- TiVMo4 [No. 123]: DFT (r2SCAN) plasma energy 6.27 eV, vF,rms 6.05 ×10⁵ m/s, interconnect figure of merit ρλ 8.00 ×10⁻¹⁶ Ω m², smallest principal plasma frequency 4.99 eV, max. plasma freq. 6.82 eV, ρ × λ (best axis) 6.81 ×10⁻¹⁶ Ω m²
- Cs2KSb [P63/mmc]: r2SCAN+rVV10 electron effective mass m* 0.22 m_e
- TlZnCrF6 [No. 149]: r2SCAN+U ΘCW -0.77 K
- La6Zn5Bi [Cmmm]: DFT (r2SCAN) mean Bader effective charge QB of La 1.16 e, mean Bader effective charge QB of Zn -1.09 e, mean Bader effective charge QB of Bi -1.51 e
- Ti4SbN2S [P-6m2]: DFT (r2SCAN) unscreened Drude plasma frequency ħω_p 3.84 eV, smallest principal value of unscreened ħω_p 3.34 eV, first (lowest) plasmon energy 18.48 eV, quasi-static Q_LSPR (−ε1/ε2) at 633 nm 0.10, solar absorptance αs (opaque) 41 %, light transmittance τv of a 10 nm layer 26 %
- LaTiPt2Al [No. 119]: DFT (r2SCAN) unscreened Drude plasma frequency ħω_p 3.02 eV, smallest principal value of unscreened ħω_p 1.69 eV, first (lowest) plasmon energy 13.58 eV, solar absorptance αs (opaque) 43 %, light transmittance τv of a 10 nm layer 24 %, bandwidth of hyperbolic dispersion 0.00 eV
- Sr2Co(SeO3)2Cl2 [No. 14]: hybrid DFT (HSE06) theoretical bandgap energy 4.81 eV
- AlSiO3 [No. 162]: GW (G0W0@r2SCAN) theoretical minimum direct band gap 8.85 eV, VBM quasiparticle weight Z 0.82, Z factor at the conduction band edge 0.85
- Rb2SnP2 [No. 72]: r2SCAN + SOC spin-orbit-induced spin splitting in the valence band 0.00 meV, valence-band spin-splitting strength αv 0.00 eV Å, conduction-band spin splitting 0.00 meV, CB spin-splitting coefficient α 0.00 eV Å
- TaFeP [Pnma]: DFT (r2SCAN) mean Bader effective charge QB of Ta 1.37 e, mean Bader effective charge QB of Fe -0.07 e, mean Bader effective charge QB of P -1.30 e
- La3Pt2Cu4 [No. 12]: DFT (r2SCAN) unscreened Drude plasma frequency ħω_p 3.93 eV, smallest principal value of unscreened ħω_p 3.47 eV, first (lowest) plasmon energy 11.54 eV, quasi-static Q_LSPR (−ε1/ε2) at 633 nm 0.03, solar absorptance αs (opaque) 42 %, light transmittance τv of a 10 nm layer 34 %
- Ca3Cr2H12 [No. 164]: DFT (r2SCAN) formation energy from the elements -0.37 eV per atom
- ScTaPt6 [P4/mmm]: DFT (r2SCAN) average volume per atom 15.7 A^3/atom
- BaVF5 [No. 19]: r2SCAN+U K/μ 1.75, longitudinal speed of sound 3.89 km s⁻¹, shear wave velocity 2.22 km s⁻¹, Debye-averaged speed of sound 2.46 km s⁻¹, Debye temperature θD 302 K, minimum phonon thermal conductivity 0.78 W/m·K
- ScPt2Si2 [No. 129]: DFT (r2SCAN) N(EF) with SOC 0.50 per eV per atom, cohesion energy calculated with SO coupling 5.73 eV per atom
- La2Ce3AcN6 [C2/m]: hybrid DFT (HSE06) theoretical bandgap energy 0.00 eV